r2SCAN run on In2O3 in the amorphous state, O atom (bonded to 4 In; 3.86 Å from the defect) at an O vacancy (charge +2; the missing O was bonded to 3 In; nearest metals In at 2.3 Å, In at 2.3 Å, In at 2.6 Å, In at 3.0 Å and In at 3.5 Å) (remark: not checked against measurements; a learned potential made the glass; includes a lasting rearrangement of the glass; without the cell's charged background, about 0.2 eV higher per unit of positive charge; with the core hole its sign may differ) finished: ΔEB(O 1s, initial state) with respect to the pristine-film O average = -0.21 eV, defect-induced initial-state shift in the O 1s binding energy of the same atom = 0.05 eV
PBEsol on HSE06 geometries run on HfZrO4 (Pc), La on Hf's site next to interstitial H, polar orthorhombic phase, Hf and Zr in alternate (001) planes, charge +1, spin 1/2, about C1 symmetry, nucleus: Hf with 7 O at 2.03 to 2.25 Å, 2.09 Å from the atom with the most spin (remark: a lower, rearranged state exists; the isotropic part lacks core polarization) finished: ¹⁷⁷Hf Fermi contact hyperfine interaction = -17.2 MHz, ¹⁷⁷Hf anisotropic hyperfine parameter b (A∥ = a + 2b) = -0.72 MHz
TASK on r2SCAN geometries run on BAs (F-43m) with Ge on 6.25% of the B sites (2.3×10²¹ cm⁻³), periodic array of neutral dopants, at the undoped r2SCAN lattice, no spin-orbit coupling (remark: the same calculation in HSE06 missed its lab check) finished: optical (conductivity) effective mass of electrons = 0.386 m0, ħω_p = 2.85 eV
harmonic transition-state theory on rev-vdW-DF2 run on HCl* → Cl* + H* on Si-terminated tetragonal WSi2(112) with 7.2 preadsorbed N atoms per nm², in-plane cell area 1.24 nm² (remark: this method missed its lab check on clean surfaces' barriers; the surface itself rearranges; the saddle has no imaginary mode on a rigid slab) finished: log10 kb (s⁻¹ per site, unit coverages) at 300 °C = -3.3
rev-vdW-DF2 run on RhF6(ads) → RhF5(ads) + F(ads) on Rh(111) at a H precoverage of 9.9 nm⁻², in-plane cell area 1.01 nm² (remark: this method missed its lab check on clean surfaces' barriers; it binds differently on the clean surface) finished: transition-state energy relative to that on the clean surface, both referenced to the gas phase = 0.51 eV
LDA on r2SCAN+rVV10 geometries run on a free-standing (100) film of 6 cation layers cut from polar orthorhombic (Pca21) HfO2, polar axis c, with 1 × (O replaced by NH) on each face per 25 Å² cell (remark: not checked against measurements; the bare film is only metastable) finished: surface functionalization energy per O replaced by NH (from the bare film, reactant NH3, byproduct H2O, negative if downhill) = 0.922 eV
rev-vdW-DF2 run on 2×1-reconstructed (100) face of silicon with each row consisting of identically oriented OH–Si–Si–H dimers, band of the Hf-Cl stretch of Cl bonded to Hf (3 modes per cell) at the reacting site before the step O-H* + O-HfCl3* → (O)2HfCl2* + HCl (earlier: HfCl4 binds at O-H and loses Cl as HCl), in-plane cell area of 1.2 nm² finished: average interatomic distance in the bonds that stretch = 2.356 Å
rev-vdW-DF2//r2SCAN+rVV10 run on amorphous SiO2 with 4.1 OH per nm², reaction (O)2ZrCl2* + H2O → (O)2ZrCl(OH)* + HCl (co-reactant's ligand exchange; following O-H* + ZrCl4 → O-ZrCl3* + HCl and then O-H* + O-ZrCl3* → (O)2ZrCl2* + HCl; the grafted Zr is bonded to two O and one OH of the surface), 1.45 nm² cell (remark: not checked against measurements; includes a rearrangement of the surface; one patch of a glass that a learned potential made) finished: energy of adsorption of the unreacted species (exothermic taken as negative) = -1.01 eV